Computed values

1. cubic ordered Ga0.75Al0.25P [P-43m], interstitial tantalum atom, ordered phase of the alloy: DD-RSH-CAM d_min(Ta–P), q = +4 2.39 angstrom, d_min(Ta–Ga), q = +2 2.62 angstrom, d_min(Ta–Ga), q = +1 2.57 angstrom, d_min(Ta–Ga), q = 0 2.56 angstrom, d_min(Ta–Ga), q = -1 2.55 angstrom
2. tetragonal ordered In0.5Al0.5P [P-4m2], substitutional tantalum impurity at the aluminum site: r2SCAN meta-GGA (remark: this charge state isn't settled) d_min(Ta–P), q = -1 2.45 angstrom, off-centre displacement of the Ta atom at charge -1 0.10 angstrom